Simulation summary

Crystal & Space group & Method & Mn orbital moment for magnetization along the b axis [μB] & Mn orbital moment for magnetization along the c axis [μB] \\
\hline
MnCu4Ga & Cmmm, #65 & r2SCAN+SOC & 0.014 & 0.010 \\